First-principles data

compound	space group	functional	shear modulus [GPa]	Young's modulus [GPa]	Poisson ratio	density [g/cm³]	hydrostatic bulk modulus [GPa]	universal anisotropy index	lab value
BaCa₂Ge₃O₉	P1̄, No. 2	r2SCAN	38.4	99.1	0.29	4.48	79.0	0.33	-
MgMnF₄	C2/c, No. 15	r2SCAN+U	38.9	101	0.31	3.76	82.9	0.51	-
Sc6Mn2Sn	Immm	r2SCAN	34.4	87.2	0.27	4.21	62.1	0.25	-
MgNi₆Si₆	P6/mmm, No. 191	r2SCAN	87.6	226	0.29	5.84	179	0.48	-
LaHBr₂	P6₃/mmc, No. 194	r2SCAN+rVV10	16.0	39.8	0.24	4.91	21.2	3.5	-
La₃GeI₃	I4₁32, No. 214	r2SCAN+rVV10	19.7	49.8	0.26	5.71	34.7	1.8	-
Ta₆PtGa	Pm3̄, No. 200	r2SCAN	100	260	0.30	16.3	218	0.38	-
BaAgCoF₆	P1, No. 1	r2SCAN+U	20.4	52.5	0.29	5.61	38.7	0.62	-
Ba₅Sb₄	Cmce, No. 64	r2SCAN+rVV10	15.7	40.3	0.29	5.32	31.2	0.89	Ba5Sb4 (Gd5Si4 type, Pnma): density = 5.37 g/cm³ (X-ray density, X-ray diffraction)
CoMnSc₂O₆	P2₁/c, No. 14	r2SCAN+U	84.5	221	0.31	4.97	178	0.64	-
FeCo7	Cmmm	r2SCAN	91.4	239	0.31	8.88	207	2.4	-
BeGeP₂	I4̄2d, No. 122	r2SCAN	70.9	169	0.19	3.41	91.1	0.26	-
ScRu₆Ga₅	Cmmm, No. 65	r2SCAN	96.4	250	0.30	9.93	204	0.15	-
BiGaCrO6	P42nm	r2SCAN	79.1	210	0.33	7.19	200	1.7	-
WMoCr	P3m1, No. 156	r2SCAN	133	342	0.29	12.8	267	0.20	-
Y2Ni2Sn	Immm	r2SCAN	33.8	90.9	0.34	6.93	95.1	0.71	-
LaMg₄In₁₅	P4/mmm, No. 123	r2SCAN	11.3	31.3	0.39	6.55	47.0	0.27	-
Mg₄ZnGa₂	R3̄m, No. 166	r2SCAN	15.8	42.9	0.36	3.62	49.5	6.6	-
La5Pt3Cu2Al15	I4mm	r2SCAN	51.7	131	0.26	5.99	92.1	0.14	-
Fe₂MoO₄	C2/m, No. 12	r2SCAN+U	57.1	155	0.36	5.64	182	0.02	-
ZnMnP₂O₇	P1̄, No. 2	r2SCAN+U	50.6	134	0.33	4.01	127	0.97	-
NiIr₃Ge₄	Pm, No. 6	r2SCAN	77.9	204	0.31	12.7	175	0.59	-
La3AgN3	P4/mmm	r2SCAN	61.2	156	0.28	7.23	116	0.16	-
ScRuGe	P-62m	r2SCAN	90.4	228	0.26	7.51	157	0.39	-